Calculated properties

With DD-RSH-CAM, we obtain for substitutional barium on the zinc site (Ba_Zn) in inverse spinel zinc orthostannate (P4122) (on the 4c site with 4 O neighbours at a mean 1.99 Å) a distance from the Ba atom to its nearest neighbour, O (charge +2) of 2.34 Å, a displacement of the Ba atom from the lattice site (charge +2) of 0.11 Å, a distance from the Ba atom to its nearest neighbour, O (charge +1) of 2.32 Å, a displacement of the Ba atom from the lattice site (charge +1) of 0.14 Å, a distance from the Ba atom to its nearest neighbour, O (charge 0) of 2.33 Å and a displacement of the Ba atom from the lattice site (charge 0) of 0.08 Å.